zinc-blende AsGa [F$\bar{4}$3m], Si$_{As}$, charge -1, atom: As with 4 Ga at 2.44 to 2.47 Å, 4.0 Å from the defect by r2SCAN ΔSCF (remark: such values missed their lab check; one k-point can split like atoms by about 0.3 eV) => As 3d core-level shift relative to the perfect crystal -0.28 eV, initial-state term of ΔE$_B$(As 3d) (defective minus perfect crystal) -0.27 eV, final-state contribution to the As 3d core-level shift relative to the perfect crystal -0.01 eV
alpha-quartz O$_2$Si, As$_{Si}$–F$_{O}$ pair, charge -2, atom: As with 2 O at 1.83 Å and 1 Si at 2.50 Å, part of the defect by PBEsol ΔSCF on r2SCAN geometries (remark: such values missed their lab check) => As 3d core-level binding energy shift relative to substitutional As on the Si site in charge state +1 -5.91 eV
CuAu-I ordered In$_{0.5}$Ga$_{0.5}$As [P$\bar{4}$m2], Vac$_{As}$–Vac$_{Ga}$ pair, In and Ga in alternate (001) planes (the real alloy is mostly random), charge -2, atom: As with 1 Ga at 2.42 Å and 2 In at 2.59 Å, 2.3 Å from the defect by HSE06 ΔSCF on r2SCAN geometries (remark: such values missed their lab check; one k-point can split like atoms by about 0.3 eV) => As 3d core-level shift relative to the perfect crystal -1.11 eV